Simulation summary

| Crystal | Space group | System | Functional | Remark | Result |
|---|---|---|---|---|---|
| BaAg2As2 | I4/mmm | r2SCAN structure | r2SCAN with spin–orbit coupling + Boltzmann transport with a constant relaxation time | the same calculation in r2SCAN missed its lab check on Hall coefficients for a constant mean free path; the mean Hall coefficient's sign depends on the scattering that is assumed | ordinary weak-field Hall coefficient at 295 K (negative if electron-like) (field along a) 11.8 ×10⁻¹⁰ m³/C; ordinary weak-field Hall coefficient at 295 K (negative if electron-like) (field along c) 1.15 ×10⁻¹⁰ m³/C; ordinary weak-field Hall coefficient at 295 K (negative if electron-like) (averaged over directions) 8.23 ×10⁻¹⁰ m³/C |
| gas-phase ion-pair formation e⁻ + Ir(allyl)(CO)3 → Ir(allyl)(CO)2⁻ + CO⁺ + e⁻ | - | - | B2GP-PLYP-D3(BJ)//ωB97X-D3(BJ) | not checked against measurements | thermochemical threshold energy at 0 K 14.33 eV |
| low-density a-InGaZnO4 (ρ = 5.24 g/cm³) | - | O atom (neighbours Ga at 1.84 Å (which has 4 O), Ga at 1.89 Å (3 O), Zn at 1.99 Å (4 O); 2.87 Å from the defect) at an O vacancy (charge +1; the missing O was bonded to 2 Ga and 1 Zn; nearest metals Ga at 1.7 Å, Ga at 1.8 Å, Zn at 3.3 Å, Ga at 3.9 Å and In at 3.9 Å) | HSE06 on r2SCAN geometries | a learned potential made the glass; this form is never the stable one in HSE06 | net s spin on the atom (in its PAW sphere) 0.009 electrons; net p spin on the atom (in its PAW sphere) 0.039 electrons |
| cleavage of the Al–O bond by HCl in water for the Al(OH)2(H2O)-OAl(OH)2(H2O) cluster model of Al2O3 | - | via initial addition of the incoming ligand to the metal, 1 M etchant as a preformed complex, 3 added explicit waters | ωB97M-V/SMD//B3LYP-D4 | this method missed its lab check; includes the metal's uptake of water; the metal may hold too few waters; forms with a further bridge, which can be much lower, were left out | Gibbs energy of the reactant complex relative to the separated reactants (25 °C) -57.8 kJ/mol; Gibbs energy of the first transition state relative to the separated reactants (Al-Cl forms, 25 °C) -10.4 kJ/mol; Gibbs energy of the intermediate relative to the separated reactants (with the bond whole and a new group other than water on the metal, 25 °C) -39.0 kJ/mol; Gibbs energy of the second transition state relative to the separated reactants (Al-O breaks, 25 °C) 4.2 kJ/mol; Gibbs energy of the product complex relative to the separated reactants (25 °C) -16.0 kJ/mol |
| a vacancy of Ga paired with O in place of N at the 180° domain wall on (21-30) in wurtzite GaN | - | an IDB* with a kink every 2½ cells, whose step moves those kinks, charge -2, defect at (0.333, 0.667, 0) and (-0.333, 0.333, 0) of the non-polar parent's cell, one defect per 87 Å² of wall | r2SCAN+rVV10 | not checked against measurements; uncorrected for its images' field, which can attract the wall | binding energy to the wall (positive if they attract) 0.602 eV; size of its energy difference between the two domains 0.000 eV |
| gas-phase reaction AlH(CH3)I → Al(CH3) + HI | - | - | optB88-vdW//PBE0-D3(BJ) | the same calculation in ωB97M-V missed its lab check on main-group barriers; the saddle lies below the separated products | activation enthalpy at 298 K (one step) 211.4 kJ/mol |
| a-SiO2 slab with 4.1 surface OH per nm² | - | reaction O-[C5H13O2Si]* + Hf(MeCp)2Me(OMe) → O-Hf(MeCp)2(OMe)* + [C5H13O2Si]Me (Hf(MeCp)2Me(OMe) = methoxo(methyl)bis(methylcyclopentadienyl)hafnium) at a full inhibitor layer of trimethoxy(propyl)silane (bound by Si(nPr)(OMe)3 + H* → SiC5H13O2* + CH4O; 2.8 per nm²), less one molecule per cell,, lateral cell area: 1.45 nm² | ωB97M-V//r2SCAN+rVV10 | not checked against measurements; a spectator ligand has slipped on or left its metal; an unconfirmed saddle; one patch of a glass that a learned potential made; the slab has a lower form | transition-state energy (relative to the separated reactants) 1.43 eV; activation barrier (from the adsorbed state) 2.45 eV |
| N on O's site in amorphous Ga2O3 | - | at an O site originally bonded to Ga at 1.86 Å, Ga at 1.86 Å, Ga at 1.91 Å | HSE06 (relaxed in HSE06) | a learned potential made the glass; not checked against measurements, and a related check on crystals missed; one site in one model; includes a lasting rearrangement of the glass | transition level below conduction band (+1/0) 0.56 eV; transition level above valence band (+1/-1) 2.50 eV; transition level above valence band (+1/0) 3.14 eV |
| lone ruthenium adatom on a pseudomorphic Co monolayer film on Cu(111) | - | - | RPBE | not checked against measurements; the added element's arrangement is assumed | hopping diffusion barrier in the easiest direction 0.061 eV |
| A-lanthana | - | Fe_La center, ground-state configuration in each charge state | DD-r2SCAN | not checked against measurements | relaxation volume (charge 0) -3.3 Å³ |
| α-Al2O3 | R-3c | F on O's site, charge 0, spin 1/2, about C2 symmetry, nucleus: Al with 5 O at 1.82 to 2.02 Å, with the most spin, mean of 2 alike | PBEsol on HSE06 geometries | this charge is never the stable one | quadrupole coupling eQVzz/h of ²⁷Al -3.06 MHz; net spin on the atom (in its Voronoi cell) 0.176 electrons |
| dissociative electron attachment to gas-phase CF3COF producing CF3⁻ and FCO | - | parent molecule: trifluoroacetyl fluoride | ωB97M-V//ωB97X-D3(BJ) | not checked against measurements | thermochemical threshold energy at 0 K 2.07 eV |
| Si(111) slab with a single H atom adsorbed on every top-layer atom | - | band of the Mo-Cl stretch of Cl bonded to Mo (mixed with the skeletal bend at Mo bonded to Cl, two O and Si; one mode per cell) at the reacting site after the step Si-H* + MoO2Cl2 → Si-MoO2Cl* + HCl, lateral cell size 1.2 nm² | PBEsol | not checked against measurements; the product may have lower forms; rough, from few k-points | infrared intensity (per cell, summed over both in-plane directions) 57 km/mol |
| bimolecular oxidative-addition reaction between IrCl3(g) and H2(g) producing IrH2Cl3(g) | - | - | ωB97M-V//ωB97X-D3(BJ) | - | Eckart tunneling factor at the highest transition state (100 °C, triplet path) 0.63; Eckart tunneling factor at the highest transition state (200 °C, triplet path) 0.66; Eckart tunneling factor at the highest transition state (300 °C, triplet path) 0.69; Eckart tunneling factor at the highest transition state (400 °C, triplet path) 0.71 |
| indium zinc oxide (amorphous, 1 In per 5 Zn) | - | Zn atom (bonded to 5 O; 3.57 Å from the defect) at an O vacancy (charge +2; the missing O was bonded to 3 In and 2 Zn; nearest metals In at 2.5 Å, In at 2.5 Å, Zn at 2.5 Å, In at 2.6 Å and Zn at 2.7 Å) | r2SCAN | such values missed their lab check; a learned potential made the glass; the sign means little, as η is near 1 | quadrupole coupling C_Q of ⁶⁷Zn -16.5 MHz; field-gradient asymmetry η 0.95 |
| (0001)-oriented Ru surface carrying 25% of a monolayer of O in hcp hollows with 2×2 ordering | - | reaction H2 → H* + H* (dissociative adsorption), 1.01 nm² slab cell | rev-vdW-DF2//r2SCAN+rVV10 | not checked against measurements | adsorption energy before reaction (negative if bound) -0.54 eV; reaction energy (from the separated reactants to the product) -0.56 eV; reaction energy (from the separated reactants to the product, at the best site found) -0.69 eV |
| gaseous RuO2F2 | - | name: difluorodioxoruthenium | CCSD(T)//ωB97X-D3(BJ) | not checked against measurements; a large triples correction | anion vertical detachment energy 3.35 eV |
| clean RuAl(110) | - | F atom (bonded to Al of the surface; one of 2 alike) of reacted ClF3 (split into Cl (on Al and Ru), F (on Al and Ru) and 2 × F (on Al)), θ = 1.00 nm⁻² | r2SCAN on r2SCAN+rVV10 geometries | other products may be lower | Bader charge of F (ground state) -0.83 e; Bader charge of F (with the core hole, counting its charge) -0.10 e; adsorbate's gain of Bader electrons with the core hole (which overstates the charge transfer) 0.31; range of the initial-state F 1s shifts over the like atoms (highest less lowest) 0.08 eV |
| adsorbate-free Mo(110) | - | N atom (bonded to 2 C and Sn; one of 2 alike) of intact adsorbed Sn(NMe2)4, θ = 0.89 nm⁻² | PBEsol ΔSCF on r2SCAN+rVV10 geometries | not checked against measurements; at best metastable, as a reacted form is lower | core-level N 1s binding-energy shift (relative to N bonded to 2 C and Sn in gaseous Sn(NMe2)4, after adding the adsorbate-free surface's work function) -1.02 eV |
| self-trapped hole center in the peroxide configuration (q = +2) in amorphous In-Ga-Zn oxide (5:1:3 cation ratio) | - | on atoms within a few Å of an O site at the top of the valence band, originally bonded to Zn at 1.89 Å, In at 2.07 Å, In at 2.24 Å, In at 2.24 Å, Fermi level at the conduction band minimum, against the perfect film | r2SCAN | a learned potential made the glass; not checked against measurements, and a related check on crystals missed; one site in one model; the holes would rather be in the valence band | formation energy (charge +2) 2.33 eV |
| NH2 elimination from gaseous Sn(NH2)2⁺ yielding Sn(NH2)⁺ | - | - | ωB97M-V//ωB97X-D3(BJ) | not checked against measurements | dissociation energy at 0 K 1.31 eV |
| C2H3N3 binding to [Ru(H2O)6]³⁺ in water (giving [Ru(C2H3N3)(H2O)5]³⁺ + H2O) | - | ligand, in any protonation state: 1,2,4-triazole | r2SCAN-D4/SMD//B3LYP-D4 with no outer waters | the same calculation in ωB97M-V/SMD missed its lab check; the method's mean absolute error on like measurements is 8.8 log units | log10 of the binding constant at 25 °C 10.3 |
| the reaction Al(Me-amd)Cl2* → AlCl2* + Me-amd* on Al/Ir-terminated IrAl(110) | - | Me-amd: N,N'-dimethylacetamidinate | rev-vdW-DF2 | this method puts whole depositions too far uphill | reaction energy (each species adsorbed separately) 0.13 eV |
| CsCl-type IrAl(110) / 4 atomic planes of bcc Ta(110) / CsCl-type IrAl(110) junction | - | films in order from the bottom, supercell of 4/6/4 surface cells, strained ≤ 3.1% to match, close-packed rows of each film at 16° then 16° to those of the film below | r2SCAN | an idealized interface | interlayer spacing (between the Ta and the upper IrAl) 2.36 Å; shortest Ta-Al distance (between the Ta and the upper IrAl) 2.80 Å; shortest Ta-Ir distance (between the Ta and the upper IrAl) 2.69 Å |
| amorphous In-Ga-Zn oxide (In:Ga:Zn = 4:2:3) | - | Ga atom (bonded to 4 O; 3.88 Å from the defect) at interstitial H (charge +1; as a hydroxyl; nearest metals Zn at 2.3 Å, Zn at 2.4 Å, Zn at 2.8 Å, In at 2.9 Å and Zn at 2.9 Å) | r2SCAN | not checked against measurements; a learned potential made the glass; without the cell's charged background, about 0.2 eV higher per unit of positive charge; with the core hole its sign may differ | initial-state Ga 1s binding-energy shift (relative to its element's mean in the defect-free film) -0.18 eV; initial-state Ga 1s binding-energy shift (relative to the same atom without the defect) 0.16 eV |
| single Cu atom inserted into an organosilicate glass network (SiCOH) with a 2:3 ratio of methyl groups to Si atoms | - | q = +1, cell-to-cell mean | r2SCAN | the glass is a bond-switching model | Bader charge of Cu (at the transition state of migration) 0.74 e; net spin moment (at the transition state of migration) 0 μB; distance from Cu to its nearest atom (at the transition state of migration) 1.95 Å; strain energy of the glass (at the transition state of migration) 0.63 eV |
| hexagonal cadmium selenide | #186 | 1/3[1-100](0001) slip, glide set | LDA on r2SCAN geometries | not checked against measurements | unstable stacking fault energy (relaxed only along the normal) 666 mJ/m²; fault energy after the whole slip (relaxed only along the normal) 0.7 mJ/m² |
| clean GaAs(110) | - | Cl atom (in ClH2Si; bonded to Si) of reacted SiH2Cl2 (split into ClH2Si (on As) and Cl (on Ga)), θ = 0.74 nm⁻² | r2SCAN ΔSCF on r2SCAN+rVV10 geometries | its lab check passed, but had no case like this; other products may be lower | core-level Cl 2p3/2 binding energy (from the vacuum level of the adsorbate-free surface, calibrated to one measured line) 204.86 eV |
| MoNCl4(a) + H(a) → MoNCl3(a) + HCl(a) step on a β-Mo2N(001) slab with both Mo and N in the terminating layer | - | - | r2SCAN+rVV10//rev-vdW-DF2 | the same calculation in rev-vdW-DF2 missed its lab check; the saddle is only one stage's, and another may be higher; DFT didn't follow the whole path; the saddle is mainly another motion than the bond's breaking | activation barrier from the separately adsorbed reactants 2.67 eV |
| cubic boron arsenide | #216 | Cl_As center, neutral defect with 2 unpaired electrons, concentration 1 × 10²⁰ cm⁻³ | HSE06 (partly with r2SCAN force constants) + T-matrix and Boltzmann transport | the same calculation in r2SCAN missed its lab check; leaves out scattering by the defect's spin or reorientation; from a small supercell, whose images affect the defect strongly | mean phonon-defect scattering rate from the force-constant change alone (1.5 THz) 0.70 ns⁻¹; mean phonon-defect scattering rate from the force-constant change alone (2 THz) 2.9 ns⁻¹; mean phonon-defect scattering rate from the force-constant change alone (3 THz) 42 ns⁻¹; mean phonon-defect scattering rate from the force-constant change alone (4 THz) 110 ns⁻¹; mean phonon-defect scattering rate from the force-constant change alone (6 THz) 61 ns⁻¹; mean phonon-defect scattering rate from the force-constant change alone (8 THz) 69 ns⁻¹ |
| polar Pca2₁ phase of Hf0.5Zr0.5O2 with 6.25 cat.% Ca and compensating vacancies on 3.12% of O sites | - | (001) film, equibiaxial strain -2%, one SQS realization, cell contents Hf15Zr15Ca2O62 | r2SCAN | not checked against measurements | lattice constant a 5.167 Å; lattice constant b 4.955 Å; lattice constant c 5.187 Å |
| perovskite SrTiO3 with 1 La for Sr and 1 Ga for Ti in 8 formula units | - | one quasi-random cell, stress-free, space group P1, pseudocubic axes a ≤ b ≤ c, single domain at 0 K and fixed strain | r2SCAN+rVV10 with PBEsol's Born charges and ε∞ | this method missed its lab check; a very soft mode makes the permittivity uncertain along one axis; functionals disagree on how polar it is; the cell is polar, so this may be a frozen ferroelectric's response; its symmetry isn't settled; omits the quantum motion that keeps real SrTiO3 non-polar | mean static permittivity 343; static permittivity along a 294; static permittivity along b 362; static permittivity along c 373 |